DFT results

InP [F-43m], P vacancy at the intrinsic stacking fault on (111), charge +1, relative to its site in the bulk on the polar fault's lower-energy side by HSE06 on r²SCAN geometries (VASP) (remark: not checked against measurements; the reference site may not be converged; a lower structure may be missing; uncertain by about 0.005 eV from the potential step across the fault) -> relative defect energy ΔE at a hexagonal (h) site 0.4 Å from the fault mid-plane towards the anion-polar face -0.099 eV, site energy at 3.0 Å from the fault center toward the cation face (hexagonal stacking) -0.040 eV
Al [Fm-3m], germanium replacing aluminum at the intrinsic stacking fault on the (111) plane, relative to its site in the bulk by PBEsol on rescaled r²SCAN geometries (VASP) (remark: not checked against measurements) -> site energy ΔE in a hexagonal (ABA) stacking environment, 1.2 Å from the central plane of the planar defect -0.063 eV, site energy at 3.5 Å from the fault center (cubic stacking) -0.006 eV
Si [Fd-3m], bismuth replacing silicon at the intrinsic stacking fault on the (111) plane, charge 0, with its carrier, as in a heavily doped crystal, relative to its site in the bulk by HSE06 on r²SCAN geometries (VASP) (remark: not checked against measurements; the cell has little or no gap) -> site energy ΔE in a hexagonal (ABA) stacking environment, 0.4 Å from the central plane of the planar defect -0.104 eV, site energy ΔE in a hexagonal (ABA) stacking environment, 2.8 Å from the central plane of the planar defect -0.021 eV
Ge [Fd-3m], substitutional Sb on the Ge site at the (111) extrinsic stacking fault, charge 0, with its carrier, as in a heavily doped crystal, relative to its site in the bulk by r²SCAN (VASP) (remark: not checked against measurements) -> site energy at 1.2 Å from the fault center (cubic stacking) -0.015 eV, site energy ΔE in a hexagonal (ABA) stacking environment, 2.0 Å from the central plane of the planar defect -0.045 eV, site energy ΔE in a hexagonal (ABA) stacking environment, 4.5 Å from the central plane of the planar defect -0.053 eV, site energy at 5.3 Å from the fault center (cubic stacking) -0.031 eV, site energy at 8.6 Å from the fault center (cubic stacking) 0.000 eV
GaAs [F-43m], substitutional Bi on the As sublattice at an anti-phase boundary on (110), after sliding sideways from the ideal structure, charge 0, relative to its site in the bulk by HSE06 on r²SCAN geometries (VASP) (remark: not checked against measurements; the reference site may not be converged) -> E_site at d = 1.1 Å from the fault center (neighbors: 1 As, 3 Ga) -0.272 eV, segregation energy at a site with 4 gallium neighbours, 3.0 Å from the fault centre 0.051 eV
SiC [P6_3mc], In_Si at a triple Shockley stacking fault (3SSF) of type (5,3) on (0001), 4H polytype, Zhdanov numbers counted towards the Si face, charge -1, relative to its hexagonal site in the bulk on the polar fault's lower-energy side by r²SCAN (VASP) (remark: not checked against measurements; uncertain by about 0.01 eV from the potential step across the fault) -> segregation energy E_seg (negative if favorable) in locally cubic stacking, 0.9 Å from the fault center on the anion-face side 0.144 eV, site energy at 1.6 Å from the fault center toward the cation face (hexagonal stacking) 0.059 eV, segregation energy E_seg (negative if favorable) in locally cubic stacking, 3.5 Å from the fault center on the anion-face side 0.215 eV, site energy ΔE in a cubic stacking environment, 4.1 Å from the centre of the planar defect towards the cation-terminated face 0.102 eV, segregation energy E_seg (negative if favorable) in locally cubic stacking, 13.5 Å from the fault center on the anion-face side 0.286 eV
BAs [F-43m], substitutional P solute on the As site at a coherent (111) twin boundary, a rotation twin, charge 0, relative to its site in the bulk by HSE06 on r²SCAN geometries (VASP) (remark: not checked against measurements) -> site energy at 1.1 Å from the fault center toward the cation face (hexagonal stacking) 0.035 eV, segregation energy E_seg (negative if favorable) in locally cubic stacking, 1.7 Å from the fault center on the anion-face side 0.001 eV, site energy ΔE in a cubic stacking environment, 3.8 Å from the centre of the planar defect towards the cation-terminated face -0.001 eV
Cu [Fm-3m], tungsten impurity atom on the (111) facet, unreconstructed, with the B step (close-packed, with a triangular microfacet), on the vicinal (332) surface with terraces 11.7 Å wide, one W per 7.6 Å of step, relative to W in place of a top-layer Cu atom in the terrace's middle by RPBE on rescaled PBEsol geometries (remark: not checked against measurements) -> E_site (solute replacing Cu at the step edge) 0.62 eV, site energy for substitution of a top-layer Cu atom at the foot of the step -0.55 eV, relative energy of the step-bound adatom configuration (additional Cu atom taken at the bulk energy per atom) 1.43 eV, relative energy of the adatom-on-terrace configuration (additional Cu atom taken at the bulk energy per atom) 2.34 eV
Ru [Fm-3m], cadmium replacing ruthenium at the intrinsic stacking fault on the (111) plane, relative to its site in the bulk by PBEsol on rescaled r²SCAN geometries (VASP) (remark: not checked against measurements; the reference site may not be converged) -> site energy ΔE in a hexagonal (ABA) stacking environment, 1.1 Å from the central plane of the planar defect 0.705 eV, site energy at 3.2 Å from the fault center (cubic stacking) 0.153 eV, site energy at 5.4 Å from the fault center (cubic stacking) -0.098 eV
GaSb [F-43m], substitutional Ti on the Ga sublattice at an anti-phase boundary on (110), charge +1, relative to its site in the bulk by r²SCAN (VASP) (remark: not checked against measurements) -> E_site at d = 1.0 Å from the fault center (neighbors: 1 Ga, 3 Sb) 0.406 eV, segregation energy at a site with 4 antimony neighbours, 3.3 Å from the fault centre -0.018 eV, segregation energy at a site with 4 antimony neighbours, 5.4 Å from the fault centre -0.020 eV
C [Fd-3m], hafnium replacing carbon at the intrinsic stacking fault on the (111) plane, charge 0, relative to its site in the bulk by PBEsol on rescaled r²SCAN geometries (VASP) (remark: not checked against measurements) -> site energy ΔE in a hexagonal (ABA) stacking environment, 0.3 Å from the central plane of the planar defect -0.975 eV, site energy ΔE in a hexagonal (ABA) stacking environment, 1.8 Å from the central plane of the planar defect -0.111 eV
AlP [F-43m], carbon replacing aluminum at the intrinsic stacking fault on the (111) plane, charge +1, relative to its site in the bulk on the polar fault's lower-energy side by HSE06 on r²SCAN geometries (VASP) (remark: not checked against measurements; uncertain by about 0.005 eV from the potential step across the fault) -> site energy at 0.4 Å from the fault center toward the cation face (hexagonal stacking) 0.041 eV, relative defect energy ΔE at a hexagonal (h) site 2.8 Å from the fault mid-plane towards the anion-polar face 0.118 eV, site energy ΔE in a cubic stacking environment, 3.6 Å from the centre of the planar defect towards the cation-terminated face -0.025 eV
GaP [F-43m], substitutional C on the P sublattice at an anti-phase boundary on (110), after sliding sideways from the ideal structure, charge -1, relative to its site in the bulk by HSE06 on r²SCAN geometries (VASP) (remark: not checked against measurements; the reference site may not be converged) -> E_site at d = 1.0 Å from the fault center (neighbors: 1 P, 3 Ga) -0.065 eV, segregation energy at a site with 4 gallium neighbours, 2.9 Å from the fault centre -0.082 eV
InSb [F-43m], Bi on Sb's site at the intrinsic stacking fault on (111), charge 0, relative to its site in the bulk by PBEsol on rescaled r²SCAN geometries (VASP) (remark: not checked against measurements) -> relative defect energy ΔE at a hexagonal (h) site 0.5 Å from the fault mid-plane towards the anion-polar face -0.002 eV, site energy at 3.3 Å from the fault center toward the cation face (hexagonal stacking) -0.005 eV
Ni [Fm-3m], cadmium impurity atom on the (100) facet, unreconstructed, with the step along [011], on the vicinal (9 -1 1) surface with terraces 11.0 Å wide, one Cd per 7.3 Å of step, relative to Cd in place of a top-layer Ni atom in the terrace's middle by RPBE on rescaled PBEsol geometries (remark: not checked against measurements) -> E_site (solute replacing Ni at the step edge) -0.08 eV, site energy for substitution of a top-layer Ni atom at the foot of the step 0.62 eV, relative energy of the step-bound adatom configuration (additional Ni atom taken at the bulk energy per atom) -0.15 eV, relative energy of the adatom-on-terrace configuration (additional Ni atom taken at the bulk energy per atom) 0.11 eV
Au [Fm-3m], Ag on Au's site at the intrinsic stacking fault on (111), relative to its site in the bulk by r²SCAN (VASP) (remark: not checked against measurements) -> site energy ΔE in a hexagonal (ABA) stacking environment, 1.2 Å from the central plane of the planar defect 0.002 eV, site energy at 3.6 Å from the fault center (cubic stacking) -0.001 eV, site energy at 6.0 Å from the fault center (cubic stacking) 0.000 eV, site energy at 10.7 Å from the fault center (cubic stacking) 0.000 eV
Ag [Fm-3m], arsenic replacing silver at the intrinsic stacking fault on the (111) plane, relative to its site in the bulk by r²SCAN (VASP) (remark: not checked against measurements) -> site energy ΔE in a hexagonal (ABA) stacking environment, 1.2 Å from the central plane of the planar defect -0.044 eV, site energy at 3.6 Å from the fault center (cubic stacking) -0.019 eV, site energy at 5.9 Å from the fault center (cubic stacking) -0.006 eV, site energy at 10.7 Å from the fault center (cubic stacking) -0.001 eV
InAs [F-43m], interstitial Na at the intrinsic stacking fault on (111), charge +1, relative to its lowest site in the bulk on the polar fault's lower-energy side by r²SCAN (VASP) (remark: not checked against measurements; uncertain by about 0.005 eV from the potential step across the fault) -> relative defect energy ΔE at a site with 4 indium and 6 arsenic neighbours, 11.9 Å from the fault mid-plane on the cation-face side 0.104 eV, site energy at 12.8 Å from the fault center toward the anion face, next to 4 In and 6 As 0.132 eV
AlSb [F-43m], Zn on Al's site at the intrinsic stacking fault on (111), charge -1, relative to its site in the bulk on the polar fault's lower-energy side by r²SCAN (VASP) (remark: not checked against measurements; uncertain by about 0.005 eV from the potential step across the fault) -> site energy at 0.5 Å from the fault center toward the cation face (hexagonal stacking) 0.018 eV, relative defect energy ΔE at a hexagonal (h) site 3.1 Å from the fault mid-plane towards the anion-polar face 0.006 eV, site energy ΔE in a cubic stacking environment, 4.0 Å from the centre of the planar defect towards the cation-terminated face 0.016 eV, site energy ΔE in a cubic stacking environment, 11.2 Å from the centre of the planar defect towards the cation-terminated face 0.006 eV
Mo [Im-3m], tin impurity atom on the (110) facet, unreconstructed, with the step along [1-11], on the vicinal (5 4 -1) surface with terraces 11.5 Å wide, one Sn per 8.1 Å of step, relative to Sn in place of a top-layer Mo atom in the terrace's middle by RPBE on rescaled PBEsol geometries (remark: not checked against measurements) -> E_site (solute replacing Mo at the step edge) -0.21 eV, site energy for substitution of a top-layer Mo atom at the foot of the step 1.28 eV, relative energy of the step-bound adatom configuration (additional Mo atom taken at the bulk energy per atom) -0.07 eV, relative energy of the adatom-on-terrace configuration (additional Mo atom taken at the bulk energy per atom) 0.62 eV